When β-HfB2O5 is calculated with PBEsol, the computed band-gap energy is 4.43 eV.
When B7 F64 Gd1 Sb8 in Cm, No. 8 is calculated with HSE06, the computed band-gap energy is 6.24 eV.
When SbTeSe in C2/m is calculated with HSE06, the computed band-gap energy is 0.30 eV.
When wadeite-type K2TiSi3O9 is calculated with HSE06, the computed band-gap energy is 5.20 eV.
We ran HSE06 on Li8Sr8Mg2Ga8Al13SiN31 in P1 and found that its computed band-gap energy is 3.29 eV.
When Ba1 In2 Se2 in R-3m, No. 166 is calculated with HSE06, the computed band-gap energy is 1.09 eV.
When Mg1 Na2 Se4 Sn1 in P4/nbm, No. 125 is calculated with HSE06, the computed band-gap energy is 1.93 eV.
When ordered Sn0.75Ge0.25O2 in C2/c, No. 15 is calculated with HSE06, the computed band-gap energy is 3.25 eV.
We ran HSE06 on Ba4 N4 Si1 in P-43n, No. 218 and found that its computed band-gap energy is 2.23 eV.
We ran HSE06 on H2 Na1 S3 in P1, No. 1 and found that its computed band-gap energy is 3.39 eV.
When LiSrLaTeO6 in Pc is calculated with HSE06, the computed band-gap energy is 5.48 eV.
When C6 N5 Pt2 Ti12 in R-3m, No. 166 is calculated with r²SCAN, the computed band-gap energy is 0.00 eV.
We ran HSE06 on Lu4Sc4GaAl7O24 in P-1 and found that its computed band-gap energy is 6.81 eV.
When LuAg4Sc3S8 in Pm is calculated with HSE06, the computed band-gap energy is 2.48 eV.
We ran HSE06 on As2 Be2 Sr1 in P-3m1, No. 164 and found that its computed band-gap energy is 1.14 eV.
When K7AgCrV8Te7O48 in P3 is calculated with HSE06, the computed band-gap energy is 2.38 eV.
We ran HSE06 on Cu1 O56 Ti15 W1 Y15 in R-3m, No. 166 and found that its computed band-gap energy is 1.93 eV.
We ran HSE06 on Al10 Ba6 In2 O25 in C2, No. 5 and found that its computed band-gap energy is 5.03 eV.
When Mg3Zn3PdO8 in R-3m is calculated with HSE06, the computed band-gap energy is 3.44 eV.
We ran G0W0 with spin-orbit coupling on Ag1 F1 Sr1 Te1 in P4/nmm, No. 129 and found that its computed band-gap energy is 2.45 eV.
When Cr2B9P13 in Amm2 is calculated with r²SCAN, the computed band-gap energy is 0.12 eV.
When Mo1 O8 V2 in Cm, No. 8 is calculated with HSE06, the computed band-gap energy is 2.34 eV.
We ran HSE06 with spin-orbit coupling on Bi2 Mg1 Te4 in Fd-3m, No. 227 and found that its computed band-gap energy is 0.95 eV.
When Br3 Sb1 Sr3 in Pm-3m, No. 221 is calculated with HSE06, the computed band-gap energy is 2.29 eV.
When Ce2 O7 Rh2 in Fd-3m, No. 227 is calculated with HSE06, the computed band-gap energy is 1.60 eV.
When Cl15 K16 Na1 O8 Rb16 in P2, No. 3 is calculated with r2SCAN+rVV10, the computed band-gap energy is 1.19 eV.
When Sr2NdSbO6 in P21/c is calculated with HSE06 (remark: 4f levels left out), the computed band-gap energy is 5.55 eV.
We ran HSE06 on Ti8Sn15TeO48 in P1 and found that its computed band-gap energy is 2.81 eV.
We ran r²SCAN on N2 Sc1 Ti1 in P4/nmm, No. 129 and found that its computed band-gap energy is 0.00 eV.
When Ca2 Pd2 Sn1 in P4/mbm, No. 127 (without spin polarization) is calculated with r²SCAN, the computed band-gap energy is 0.00 eV.
When S2 Sc2 Te1 in Immm, No. 71 is calculated with HSE06, the computed band-gap energy is 1.52 eV.
When B6 Ba2 Ni9 in R-3c, No. 167 is calculated with r²SCAN, the computed band-gap energy is 0.00 eV.